{"compound": "tetragonal Ba₂In₃Ga₅", "space_group": "P-4m2", "method": "r²SCAN", "400–700 nm absorption cross section per volume of a sphere in water in the small-particle limit [μm²/μm³]": 12, "700–1350 nm absorption cross section per volume of a sphere in water in the small-particle limit [μm²/μm³]": 4.6}
{"compound": "rhombohedral Cs₆HgCl₈", "space_group": "R-3", "method": "r2SCAN+rVV10", "in-plane (ab) electron effective mass [m₀]": 5.1, "effective electron mass in the c direction [m₀]": 3.0}
{"compound": "tetragonal Sc₄MgNi₅", "space_group": "P4/mmm", "method": "r²SCAN", "g(EF) [per eV per atom]": 0.57}
{"compound": "monoclinic Ca₃Pt₂Ge₄", "space_group": "C2/m", "method": "r²SCAN", "shear modulus [GPa]": 35.8, "E-modulus [GPa]": 92.0, "transverse contraction ratio": 0.28, "density [g/cc]": 7.00, "K [GPa]": 68.9, "universal anisotropy index A^U": 0.44}
{"compound": "cubic AuGaCr₄S₈", "space_group": "F-43m", "method": "r²SCAN", "Vzz at the Ga nucleus [×10²¹ V/m²]": 0.26, "gallium electric field gradient (EFG) asymmetry parameter": 0.00, "Ga NQCC (absolute value) [MHz]": 1.07, "highest zero-field quadrupole resonance frequency of the Ga nuclei [MHz]": 0.535, "Vzz at the Cr nucleus [×10²¹ V/m²]": -0.58, "chromium electric field gradient (EFG) asymmetry parameter": 0.30}
{"compound": "rhombohedral SrCa₃Br₈", "space_group": "R-3m", "method": "r2SCAN+rVV10", "energy above hull (E_hull) [meV atom⁻¹]": 20, "cohesive energy (E_coh) [eV atom⁻¹]": 4.01, "density [g/cc]": 3.52}
{"compound": "orthorhombic Sr₆Au₅P", "space_group": "Immm", "method": "r²SCAN", "calculated bandgap [eV]": 0.00}
{"compound": "Y2RhIrGa", "space_group": "Imm2", "method": "r²SCAN", "bulk modulus K [GPa]": 123}
{"compound": "cubic MgNbIrCu", "space_group": "F-43m", "method": "r²SCAN", "Drude plasma energy ħΩ_p [eV]": 3.16, "rms Fermi velocity ⟨v_F²⟩^(1/2) [×10⁵ m/s]": 2.05, "ρ0λ product [×10⁻¹⁶ Ω m²]": 11.8, "spin polarization of the current [%]": -12}
{"compound": "trigonal CsNaAg₂Se₂", "space_group": "P-3m1", "method": "r2SCAN+rVV10", "enthalpy of formation [eV atom⁻¹]": -0.77}
{"compound": "triclinic Y₆Cu₁₁O₂₄", "space_group": "P-1", "method": "r²SCAN", "nearest-neighbour bond length d(Cu–O) [Å]": 1.80, "nearest-neighbour bond length d(Y–O) [Å]": 2.21}
{"compound": "ScGe2TaO8", "space_group": "I-4m2", "method": "r²SCAN", "in-plane (ab) electron effective mass [m₀]": 1.5, "effective electron mass in the c direction [m₀]": 2.9}
{"compound": "monoclinic Hf₃Cu₂Zn₄", "space_group": "C2/m", "method": "r²SCAN", "mean Bader effective charge QB of Hf [e]": 1.42, "mean Bader effective charge QB of Cu [e]": -0.85, "mean Bader effective charge QB of Zn [e]": -0.64}
{"compound": "monoclinic CsNiPaTe₃", "space_group": "P2₁/m", "method": "r2SCAN+rVV10", "Ni NQCC (absolute value) [MHz]": 18.9, "highest zero-field quadrupole resonance frequency of the Ni nuclei [MHz]": 9.93}
{"compound": "monoclinic KNaAs₂O₆", "space_group": "C2/c", "method": "r²SCAN", "hole effective mass along the a axis [m₀]": 4.4, "b-axis hole effective mass [m₀]": 24, "out-of-plane hole effective mass (⊥ ab) [m₀]": 26}
{"compound": "monoclinic Rb₃NaPd₂As₂", "space_group": "Pm", "method": "r2SCAN+rVV10", "magnetic moment at the Pd site [μB]": 0.06}